Simulation summary

| compound | space group | system | method | remark | result |
|---|---|---|---|---|---|
| TaPt2 | - | thin (001)-oriented layer, about 10 Å thick, with Ag for the outermost Pt | BEEF-vdW | - | density of states N(E) averaged over approximately E_F ± 0.2 eV 0.742 states/eV per atom |
| NbSn3S7Se | P3m1 | indium substitutional on tin (site 3 of 3), 1 in 9 | TM | doubtful: it includes the strain energy of another functional's geometry | ΔE_sub 0.82 eV |
| Y2Pd5Si2 | P4/mmm | neutral Y vacancy (12-fold site), 36-atom cell, from the pure elements | MACE-MPA-0 (machine-learned potential) | - | energy of formation 3.89 eV |
| Ti2GaC MAX phase | P6_3/mmc | scandium substitutional on titanium, 1 in 16 | r2SCAN | - | ΔE_sub 0.55 eV |
| CaAu7 | Fm-3m | neutral calcium monovacancy, 32-atom cell | r2SCAN | - | average outward displacement of the defect's nearest neighbors -0.082 Å; largest host-atom relaxation distance 0.082 Å |
| In4Ga4P3As5 | P3m1 | - | r2SCAN | - | lattice constant a 4.092 Å; unit-cell edge length c 27.12 Å |
| HfCoSi | I4/mmm | (100) surface, 9.2 Å film | HISS | doubtful: it includes the strain energy of another functional's geometry | surface energy per unit area 2.82 J/m² |
| La2Pt5Zn5 | Pmmm | neutral La vacancy (next to 10 Pt and 8 Zn), 24-atom cell | LDA (VWN) | - | density of states N(E) averaged over approximately E_F ± 0.4 eV 0.428 states/eV per atom |
| Sn4GeS5Se5 | Cm | 2D sheet, 1 layer | vdW-DF3-opt1 | - | calculated band gap 0.63 eV |
| ordered Sn0.25Si0.25Ge0.5 | Pmc2_1 | neutral germanium-on-silicon antisite (site 2 of 2), 32-atom cell, from the pure elements | r2SCAN | - | energy of formation -0.11 eV |
| Nb4NiAs(101) surface | P4/mcc | 7.8 Å film | HSE06 | - | density of states N(E) averaged over approximately E_F ± 0.2 eV 0.644 states/eV per atom |
| Cd2ZnS3 | Cm | arsenic substitutional on sulfur (site 5 of 6), 1 in 18 | r²SCAN+D3(BJ) | - | net magnetic moment of the simulation cell (spin only) 1 Bohr magnetons; largest local spin magnetic moment μ_spin 0.319 Bohr magnetons |
| HfNiGe(10-10) surface | P6_3mc | 10.6 Å film | TM | - | density of states N(E) averaged over approximately E_F ± 0.2 eV 0.633 states/eV per atom |
| NbCoSi | P4/nmm | (001) surface, 6.2 Å film | HSE06 | doubtful: it includes the strain energy of another functional's geometry | surface energy per unit area 2.61 J/m² |
| Rb2PdF3Cl(110) surface | Amm2 | 5.3 Å film | vdW-DF3-opt1 | - | calculated lowest direct bandgap 1.560 eV |
| LaRhPF(101) surface | P4/nmm | 10.7 Å film | r2SCAN | - | mean NN distance 2.401 Å; extent of the slab's atomic coordinates along the surface normal 10.03 Å; minimum interatomic distance 2.205 Å |